Computed values

We ran the Bethe-Salpeter equation (on r2SCAN's bands) on C2ON2 (space group Cmc21) and found that its BSE-calculated electron–hole binding energy of the lowest-lying spin-singlet exciton is 1.416 eV, its first bright exciton energy above S1 is 157 meV, its first bright exciton's total oscillator strength is 0.18 per nm³, its f_osc (first bright exciton, optimal polarization) is 0.5 per nm³ and its ΔEST is 1290.0 meV.
We ran DFT-PBE on Li2SbBr4 (space group I4/mmm) and found that its magnetic moment is 0.00 μ_B/atom.
When the (114) facet of tetragonal sodium alanate is calculated with DFT-r2SCAN, the surface formation energy is 0.25 J/m^2.
We ran DFT (LDA) on ZrSc2O5 (space group P-1) and found that its formation enthalpy is -3.87 eV atom⁻¹.
When AgSrLi7 (space group P4/mmm) is calculated with DFT-r2SCAN, the formation enthalpy is -0.04 eV atom⁻¹.
When KSnSO4F (space group P-1) is calculated with DFT-HSE06, the calculated bandgap energy is 4.79 eV.
When RbGeBrCl2 (space group Pna21) is calculated with at 0 K, r2SCAN, the largest linear electro-optic coefficient at constant strain is 14.49 pm/V, the largest product of refractive index cubed and clamped Pockels coefficient is 93.8 pm/V and the maximum clamped electro-optic figure of merit n³r/ε (ε along the field) is 11.43 pm/V.
When ScRh6SiP3 (space group P-6) is calculated with DFT-r2SCAN, the density is 8.43 g cm⁻³, the energy above the convex hull of competing phases is 5 meV atom⁻¹, the energy of cohesion is 5.68 eV atom⁻¹ and the density of states at the Fermi level is 0.57 per eV per atom.